Computed values

dissociation of CH$_2$N* into HCN* and H* on the Si-terminated TiSi(210) surface (lattice parameters b < c < a); optB88-vdW//rev-vdW-DF2 (remark: the same calculation in rev-vdW-DF2 missed its lab check); activation barrier from the adsorbed reactant 1.40 eV
the reaction MoCl5* → MoCl4* + Cl* on Mo(110) precovered with 6.2 O per nm², 1.12 nm² cell; optB88-vdW//rev-vdW-DF2 (remark: the same calculation in rev-vdW-DF2 missed its lab check on clean surfaces' barriers; the layer rearranges into a higher form than its reference, and a lower one may exist; it may split as it lands; the saddle has no imaginary mode on a rigid slab); activation barrier from the adsorbed reactant 0.06 eV
the reaction CH3OH* → CH3O* + H* on Ru(0001) precovered with 1.3 PhEt per nm², 1.59 nm² cell, PhEt: ethylbenzene; optB88-vdW//rev-vdW-DF2 (remark: the same calculation in rev-vdW-DF2 missed its lab check on clean surfaces' barriers); activation barrier from the adsorbed reactant 0.57 eV; reverse activation barrier from the separately adsorbed products 1.18 eV
reaction CH3N* → CH3* + N* on Si-terminated ZrSi2(021) (axes c < a < b); optB88-vdW//rev-vdW-DF2 (remark: the same calculation in rev-vdW-DF2 missed its lab check); activation barrier from the adsorbed reactant 2.07 eV